Computed values

crystal  symmetry  method  direct absorption edge (α = 1 μm⁻¹) [eV]  calculated absorption edge offset above Eg [eV]  direct absorption edge (α = 10 μm⁻¹) [eV]  absorption coefficient at 589 nm from direct transitions [per μm]  ideal PCE at 0.5 μm absorber thickness (direct transitions only) [%]
RbGeIBr2  P2_1/m, #11  r2SCAN+rVV10 shifted to the HSE06 gap  3.46  0.11  3.65  0.00  1.3
KNaGa2Br8  R-3, #148  r2SCAN+rVV10 shifted to the HSE06 gap  4.78  0.02  5.25  0.00  0.0
BiGa2Al(BO3)4  C2, #5  r2SCAN shifted to the HSE06 gap  5.57  0.16  5.72  0.00  0.0
Cs3Ag2ScCl8  P-3m1  r2SCAN+rVV10 shifted to the HSE06 gap  4.68  0.04  4.74  0.00  0.0
CsK2AsF6  P2_1/c, #14  r2SCAN shifted to the HSE06 gap  5.79  0.00  5.86  0.00  0.0
C10H18O3  P-1, #2  r2SCAN+rVV10 shifted to the HSE06 gap  7.11  0.36  7.98  0.00  0.0
V3O3(PO4)  R3m, #160  r2SCAN+U shifted to the HSE06 gap  2.98  0.18  3.20  0.00  4.5
anglesite (PbSO4)  Pnma, #62  r2SCAN shifted to the HSE06 gap  6.03  0.43  6.37  0.00  0.0